{"compound": "single Mo atom on unsupported 1H-phase WS2 monolayer with a pore left by removing one W and its full shell of six S", "system": "at the transition state for passing through", "method": "r²SCAN+rVV10", "minimum Mo–S separation [Å]": 2.89}